Sn–O bond-breaking reaction of HF with the Sn(CH3)(OH)2-OSn(OH)2CH3 cluster (Sn-oxo photoresist model) in water, 3 additional explicit H₂O, etchant at 1 mol L⁻¹, path starting with binding of the new group at the metal center
functional: ωB97M-V/SMD//B3LYP-D4
remark: this method missed its lab check; no saddle was found, so a constrained structure stands in for it; includes the metal's uptake of water; the metal may hold too few waters; forms with a further bridge, which can be much lower, were left out
Gibbs energy of the fourth transition state relative to the separated reactants (Sn-O breaks, 25 °C): -1.5 kJ/mol

dissociative electron attachment to gas-phase Bi(NH2)2 producing Bi(NH2)⁻ and NH2
functional: ωB97M-V//ωB97X-D3(BJ)
remark: not checked against measurements
thermochemical threshold energy at 0 K: 0.97 eV

Al2O3, recoiling O atom, corundum structure, bonded to 4 Al, 190-atom cell at 0 K, kicked about 3° off [10-10], 39° from pointing at a bonded neighbour, on a line that passes 0.2 Å from the O atom 2.9 Å ahead
functional: r2SCAN molecular dynamics
greatest kinetic energy of any other atom (after a recoil of 11.9 eV): 1.4 eV
greatest kinetic energy of any other atom (after a recoil of 14.3 eV): 1.6 eV
greatest kinetic energy of any other atom (after a recoil of 17.2 eV): 2.4 eV
greatest kinetic energy of any other atom (after a recoil of 20.6 eV): 3.2 eV
greatest kinetic energy of any other atom (after a recoil of 24.8 eV): 3.4 eV
greatest kinetic energy of any other atom (after a recoil of 29.7 eV): 3.1 eV

Si–F bond cleavage in Si(OH)F2-F by OH⁻ in aqueous solution, explicit solvation by 3 further H2O, 1 mol dm⁻³ etchant, associative mechanism as an alternative to the lowest route found
functional: ωB97M-V/SMD//B3LYP-D4
remark: this method missed its lab check
Gibbs energy barrier at 25 °C (largest rise from the reactants or any minimum reached first): 52.6 kJ/mol

the aqueous equilibrium [WO2(OH)2(H2O)2] + C2H6O2 ⇌ [WO2(C2H5O2)(OH)(H2O)] + 2 H2O, ligand, in any protonation state: ethylene glycol
functional: LC-ωPBE-D3(BJ)/SMD//B3LYP-D4 with no outer waters
remark: not checked against measurements, and ωB97M-V/SMD's mean absolute error on binding constants is 8.1 log units
log10 of the equilibrium constant at 25 °C: 3.8

reduced-density amorphous InGaZnO4 (ρ = 5.24 g cm⁻³), In atom (neighbours O at 2.05, 2.11, 2.14, 2.16 and 2.48 Å; nearest metal Ga at 3.05 Å; 6.65 Å from the defect) at an O vacancy holding one H (charge 0; as H on metal; the missing O was bonded to 1 In, 1 Ga and 1 Zn; nearest metals Zn at 1.9 Å, In at 2.3 Å, Ga at 3.2 Å, In at 3.7 Å and In at 3.8 Å)
functional: r²SCAN
remark: a learned potential made the glass; it may ionize in a larger cell; this form is never the stable one in HSE06
net s spin on the atom (in its PAW sphere): 0.019 electrons
net p spin on the atom (in its PAW sphere): 0.003 electrons
net d spin on the atom (in its PAW sphere): 0.000 electrons

gas-phase dissociative electron attachment e⁻ + nBuNH2 → CH3CH2CH2CH2NH + H⁻, parent molecule: butylamine
functional: PBE0-D3(BJ)//ωB97X-D3(BJ)
remark: not checked against measurements
thermochemical threshold energy at 0 K: 3.46 eV

amorphous Si3N4 with 4.3 NH2 and 4.3 NH per nm², reaction Ru(tmm)(CO)3 → Ru(tmm)(CO)2* + CO (Ru(tmm)(CO)3 = tricarbonyl(trimethylenemethane)ruthenium) at a full inhibitor layer of CF3COOH (bound by CF3COOH + NH2* → C2O2F3* + NH3; 3.4 per nm²), less one molecule per cell,, 1.16 nm² cell
functional: ωB97M-V//r2SCAN+rVV10
remark: not checked against measurements; its edge-sharing tetrahedra may be unusually reactive; one patch of a glass that a learned potential made; the slab has a lower form
reaction energy (from the separated reactants to the adsorbed products): 0.26 eV
reaction energy (from the separated reactants to the separated products): 0.41 eV

HNEtMe adsorbed on fluorinated monoclinic HfO2(-111), with 18.3 F per nm², coverage 0.76 per nm², intact
functional: RPBE-D3//r2SCAN+rVV10
remark: not checked against measurements; the surface is metastable, as it has a lower form; a bond of the surface opens
adsorption energy (negative if bound): -1.50 eV

the reaction SiCl2* → SiCl* + Cl* on Ni/Si-terminated NiSi(111) precovered with 3.5 Cl per nm², 1.16 nm² cell
functional: optB88-vdW//rev-vdW-DF2
remark: the same calculation in rev-vdW-DF2 missed its lab check on clean surfaces' barriers; the saddle has no imaginary mode on a rigid slab; the surface itself rearranges; the layer rearranges into a higher form than its reference, and a lower one may exist
activation barrier from the adsorbed reactant: 0.43 eV
reverse activation barrier from the separately adsorbed products: 1.00 eV
energy of the transition state less that on the clean surface, both relative to the gas: 0.59 eV

atomic Ni adsorbed on Ni-terminated δ-Ni2Si(100) (axes b < a < c)
functional: rev-vdW-DF2
shortest bond from adsorbate Ni to surface Si: 2.31 Å
shortest bond from adsorbate Ni to surface Ni: 2.36 Å

gaseous FeH(CO)2, name: dicarbonylhydridoiron
functional: B2GP-PLYP-D3(BJ)//ωB97X-D3(BJ)
remark: not checked against measurements; a ground state's spin is unsure; spin-contaminated; a structure keeps a stray imaginary mode
adiabatic ionization energy: 7.17 eV